When AgS2O6F2 (P21/c) is calculated with DFT-r2SCAN, the G is 6.1 GPa, the modulus of elasticity in tension is 16.4 GPa, the Poisson ratio (ν) is 0.35, the crystal density is 3.09 g/cm3, the bulk modulus (K) is 17.5 GPa and the universal elastic anisotropy index is 1.1.
When Pd4YGe (Pmma, #51) is calculated with DFT-r2SCAN, the absorption cross section per particle volume (C_abs/V) for a small sphere immersed in water, 400 to 700 nm is 14 μm²/μm³ and the absorption cross section per particle volume (C_abs/V) for a small sphere immersed in water, 700 to 1350 nm is 4.3 μm²/μm³.
When AlGa2Zr (I-4m2, #119) is calculated with DFT-r2SCAN, the mean atoms-in-molecules (AIM) basin volume for Zr is 15.3 Å^3, the mean atoms-in-molecules (AIM) basin volume for Ga is 19.6 Å^3 and the mean atoms-in-molecules (AIM) basin volume for Al is 14.6 Å^3.
We ran DFT-r2SCAN on Zr8O2N (P-3m1, #164) and found that its mean atoms-in-molecules (AIM) basin volume for Zr is 21.2 Å^3, its mean atoms-in-molecules (AIM) basin volume for O is 11.6 Å^3 and its mean atoms-in-molecules (AIM) basin volume for N is 11.8 Å^3.
When AlTaTi2 (Cmcm, #63) is calculated with DFT-r2SCAN, the V/N is 16.7 Å³/atom.
When NiMnSb2 (P-3m1, #164) is calculated with DFT-r2SCAN, the density of states at the Fermi level with spin-orbit coupling is 0.57 per eV per atom.
We ran DFT-r2SCAN on ZnAs4 (P21/c) and found that its orbital-resolved DOS at E_F for Zn 3d (eV⁻¹ per Zn atom) is 0.002, its orbital-resolved DOS at E_F for As 4s (eV⁻¹ per As atom) is 0.002 and its orbital-resolved DOS at E_F for As 4p (eV⁻¹ per As atom) is 0.030.
When Al3Ga4 (P63/m, #176) is calculated with DFT-r2SCAN, the interband contribution to ε_2 at 0.5 eV is 247, the interband contribution to ε_2 at 0.75 eV is 125, the interband contribution to ε_2 at 1 eV is 95, the interband contribution to ε_2 at 1.25 eV is 77, the interband contribution to ε_2 at 1.5 eV is 54 and the interband contribution to ε_2 at 2 eV is 25.